Within r2SCAN+rVV10, the (103) surface of MoN2 [I-42d] is found to have a surface formation energy of 0.99 J m⁻².
Within r²SCAN, the (11-20) NdPt2H2 surface [P6/mmm, #191] is found to have a surface formation energy of 1.10 J m⁻².
the (210) IrGa surface [P2_13, #198] was studied in r²SCAN, where its surface formation energy equals 1.78 J m⁻².
Within r²SCAN, the (210) AuGa surface [Pnma, #62] is found to have a surface formation energy of 0.85 J m⁻².
Within optB86b-vdW, the (100) Cu2CdI4 surface [I-42m, #121] is found to have a surface formation energy of 0.26 J m⁻².
Within r2SCAN+rVV10, the (331) LiRhBi surface [F-43m, #216] is found to have a surface formation energy of 0.87 J m⁻².
The (010) surface of NbOCl3 [Cc] (another cut) was studied in r2SCAN+rVV10, where its surface formation energy equals 0.21 J m⁻².
Within r2SCAN+rVV10, the (100) NiBi3 surface [Pnma, #62] (treated as non-magnetic) is found to have a surface formation energy of 0.39 J m⁻².
Within r²SCAN, the (110) surface of NaLaPd2 [Fm-3m] is found to have a surface formation energy of 0.64 J m⁻².
Within r2SCAN+rVV10, the (0001) BaAlGeH surface [P3m1, #156] (remark: may be polar) is found to have a surface formation energy of 1.07 J m⁻².
Within GGA-PBE, the (001) surface of CsIrGe [P4/nmm] is found to have a surface formation energy of 0.03 J m⁻².
Within r2SCAN+rVV10, the (010) surface of KZn3AlS5 [Pmn21] is found to have a surface formation energy of 0.39 J m⁻².
Within GGA-PBE, the (11-21) surface of YOs3B2 [P6/mmm] is found to have a surface formation energy of 2.31 J m⁻².
the (11-21) LaPt2B surface [P6_222, #180] was studied in r²SCAN, where its surface formation energy equals 1.33 J m⁻².
the (001) TlInCl6 surface [C2, #5] was studied in r2SCAN+rVV10, where its surface formation energy equals 0.09 J m⁻².
Within r²SCAN, the (211) LaNi surface [Pm-3m, #221] (treated as non-magnetic) is found to have a surface formation energy of 0.75 J m⁻².
Within GGA-PBE, the (10-11) AlB2-type uranium disilicide surface is found to have a surface formation energy of 1.25 J m⁻².
Within r²SCAN, the (111) ScRh3C surface [Pm-3m, #221] is found to have a surface formation energy of 2.10 J m⁻².
The (111) surface of AgTe [Fm-3m] was studied in r²SCAN, where its surface formation energy equals 0.40 J m⁻².
The (001) surface of BaPtHg [P4/nmm] was studied in r²SCAN, where its surface formation energy equals 0.42 J m⁻².
Within r²SCAN, the (111) Ca2AuSi surface [Amm2, #38] is found to have a surface formation energy of 0.76 J m⁻².
the (001) CsLaRu4As4 surface [P4/mmm, #123] was studied in GGA-PBE, where its surface formation energy equals 0.25 J m⁻².
Within r2SCAN+rVV10, the (210) RhPb surface [Pm-3m, #221] (remark: perhaps lowered by a distortion) is found to have a surface formation energy of 0.61 J m⁻².
the (001) SrIr2Si2 surface [I4/mmm, #139] was studied in GGA-PBE, where its surface formation energy equals 1.05 J m⁻².